W(110)-(2×1)-O (θ = 1/2, 3-fold hollow sites), surface W atom (bonded to H, O and 10 W; 1.2 Å below the adsorbate-free surface's top heavy atom) beside the adsorbed product of the step H2S → SH* + H* (H2S dissociates at a bond to H), coverage 0.88 × 10¹⁴ cm⁻² / r2SCAN+rVV10 (remark: the product may have lower forms) / r(W-H) 1.86 Å / r(W-O) 2.06 Å / smallest bond length d(W–W) 2.65 Å / maximum bond distance r_max(W–W) 3.22 Å